First-principles data

[r²SCAN] hexagonal InNbCN (P-6m2): volume = 12 Å^3/atom
[LDA] hexagonal La6InSn2 (P-62m) (remark: doubtful: it includes the strain energy of another functional's geometry): ΔH_f = -0.5 eV/atom